Computed values

I41/amd TaBO4(110) on P-1 CaGe2O5(010) by r2SCAN+rVV10 with HSE06 band edges -> valence offset (film less substrate) 0.0202 eV, conduction offset (film less substrate) 0.643 eV
P-3m1 MgBr2(0001) on Immm Na2PtO2(001) by r2SCAN+rVV10 with HSE06 band edges -> valence offset (film less substrate) -4.29 eV, conduction offset (film less substrate) -2.02 eV
Pmn21 Te2SO7(110) on P63/mmc SrAgP(10-12) by r2SCAN+rVV10 with HSE06 band edges -> valence offset (film less substrate) -3.65 eV, conduction offset (film less substrate) 0.228 eV
film of tetragonal HfO2(100) on trigonal BeF2(10-10) by r2SCAN+rVV10 with HSE06 band edges -> valence offset (film less substrate) 2.94 eV, conduction offset (film less substrate) -1.82 eV
film of pyrochlore Gd2Sn2O7(110) on cubic BaSnO3(110) by r2SCAN+rVV10 with HSE06 band edges (remark: 4f levels left out) -> valence offset (film less substrate) -0.219 eV, conduction offset (film less substrate) 1.75 eV
film of tetragonal Sr2TiO4(001) on rock-salt MgO(100) by r2SCAN+rVV10 with HSE06 band edges -> valence offset (film less substrate) 0.358 eV, conduction offset (film less substrate) -2.80 eV
film of hexagonal MgTe(10-10) on orthorhombic In4Te3(100) by r2SCAN+rVV10 with HSE06 band edges -> valence offset (film less substrate) -1.33 eV, conduction offset (film less substrate) 1.31 eV
film of rosiaite-type PbSb2O6(11-20) on hexagonal MoTe2(0001) by r2SCAN+rVV10 with HSE06 band edges -> valence offset (film less substrate) -1.91 eV, conduction offset (film less substrate) 0.101 eV